crystal	theory	remark	standard deviation among sites of the energy per H to fill the vacancy from gaseous H2, empty vacancy at q = +2, filled vacancy at q = +1, Fermi level at the conduction band edge [eV]
an O vacancy holding one H in amorphous In-W oxide (In:W = 14:1)	r²SCAN	a learned potential made the glass; not checked against measurements; only 6 of 12 sites gave a value	0.20